DFT results

| Crystal | Space group | Case | Theory | Result |
|---|---|---|---|---|
| Co<sub>2</sub>NiCu<sub>2</sub> | C2/m, monoclinic | uniaxial [010] strain of -2% | DFT-PBEsol | first-shell Co bond distance (max.) 2.541 Å; mean lateral strain ε<sub>lat</sub> 0.593 % |
| FeCoPtNi | P2/m, monoclinic | biaxial ε<sub>∥</sub> = +1%, (100) plane | DFT-PBEsol | first-shell Co bond distance (max.) 2.660 Å; lattice strain perpendicular to the (100) planes -0.642 % |
| MnFeCo<sub>2</sub>Ni | Fmm2, orthorhombic | biaxial ε<sub>∥</sub> = +2.4%, (001) plane | DFT-PBEsol | first-shell Co bond distance (max.) 2.450 Å; lattice strain perpendicular to the (001) planes -1.870 % |
| Sc<sub>3</sub>Zr<sub>2</sub>Co<sub>2</sub> | C2/m, monoclinic | at a pressure of 4 GPa | DFT-r2SCAN | first-shell Co bond distance (max.) 2.734 Å; ΔV/V -4.305 % |
| Co2Ru4Ni6Cu3 | C2/m | -1.5% uniaxial strain along [010] | DFT-PBEsol | first-shell Co bond distance (max.) 2.566 Å; mean lateral strain ε<sub>lat</sub> 0.463 % |
| MnCo5Tl6 | Cmmm | - | DFT-PBEsol | first-shell Co bond distance (max.) 3.210 Å |
| Co<sub>4</sub>Ni | Immm, orthorhombic | biaxial ε<sub>∥</sub> = -1.6%, (100) plane | DFT-r2SCAN | first-shell Co bond distance (max.) 2.492 Å |
| CoNi | Pmma | at 5 GPa | DFT-PBEsol | first-shell Co bond distance (max.) 2.452 Å; ΔV/V -2.016 % |
| VRhCoIr | Pmmm, orthorhombic | biaxial ε<sub>∥</sub> = +1.6%, (001) plane | DFT-r2SCAN | first-shell Co bond distance (max.) 2.658 Å; lattice strain perpendicular to the (001) planes -1.320 % |
| ZrCoNiZn | F222, orthorhombic | biaxial ε<sub>∥</sub> = -1.5%, (110) plane | DFT-r2SCAN | first-shell Co bond distance (max.) 2.604 Å; lattice strain perpendicular to the (110) planes 1.970 % |
| CoPdNi | Imm2, orthorhombic | biaxial ε<sub>∥</sub> = +1.6%, (001) plane | DFT-PBEsol | first-shell Co bond distance (max.) 2.652 Å; lattice strain perpendicular to the (001) planes -1.394 % |
| FeCo<sub>3</sub>Si<sub>2</sub> | C2/m, monoclinic | at a pressure of 2.5 GPa | DFT-PBEsol | first-shell Co bond distance (max.) 2.822 Å; ΔV/V -1.031 % |
| Ca2CoNi3 | C2/m | +2.4% uniaxial strain along [010] | DFT-PBEsol | first-shell Co bond distance (max.) 2.485 Å; mean lateral strain ε<sub>lat</sub> -0.617 % |